{"formula": "Gd2CBr", "sg": "P63/mmc", "xc": "r2SCAN meta-GGA", "mean atoms-in-molecules (AIM) charge on Gd [e]": 1.53, "mean atoms-in-molecules (AIM) charge on C [e]": -2.20, "mean atoms-in-molecules (AIM) charge on Br [e]": -0.85}